First-principles data

At the r2SCAN level, a pair made of Cl replacing O and the H interstitial in monoclinic zirconium dioxide (most stable configuration of each charge state) (remark: the supercell may bias an open shell's anisotropy; not checked against measurements) shows a lowest of the three principal elastic dipole components, charge -1, Fermi level pinned to the VBM (positive = lattice dilation) of 4.7 eV, a middle principal elastic dipole moment at charge -1, Fermi level at VBM (sign convention: positive expands the crystal) of 11.0 eV and a largest principal elastic dipole component, q = -1, Fermi level referenced to and set at the VBM (positive sign for lattice dilation) of 17.7 eV.
According to scalar-relativistic PBE0, a pair of neutral Zn and Cs atoms in vacuum (lowest electronic state found, relative to the separated-atom limit) (remark: not checked against measurements) has an interaction energy at a separation of 2.2 Å of 3.328 eV, an interaction energy at a separation of 2.4 Å of 2.034 eV, an interaction energy at a separation of 2.6 Å of 1.281 eV, an interaction energy at a separation of 2.8 Å of 0.842 eV, an interaction energy at a separation of 3 Å of 0.458 eV and an interaction energy at a separation of 3.25 Å of 0.173 eV.
According to ωB97M-V/SMD//B3LYP-D4 with no outer waters and a literature proton hydration energy, the dissociation of aqueous [Fe(C₅H₇O₂)(H₂O)₄]²⁺ into [Fe(C₅H₇O₂)(OH)(H₂O)₃]⁺ and H⁺ (ligand, in any protonation state: acetylacetonate) (remark: this method missed its lab check; the method's mean absolute error on like measurements is 4.1 log units) has a pK_a at 25 °C of -2.3 and a standard Gibbs energy of reaction (ΔrG°) at 25 °C of -13.3 kJ/mol.
At the r2SCAN level, a Ga atom (bonded to 4 O; 3.99 Å from the defect) at an O vacancy (charge +2; the missing O was bonded to 3 In and 1 Ga; nearest metals In at 2.4 Å, In at 2.6 Å, Ga at 2.7 Å, In at 3.0 Å and Zn at 3.6 Å) in low-density amorphous InGaZnO₄ (4.75 g/cm³) (remark: such values missed their lab check; a learned potential made the glass; the structure isn't a minimum in HSE06; includes a lasting rearrangement of the glass) shows a ⁷¹Ga C_Q of -25.0 MHz and a ηQ of 0.65.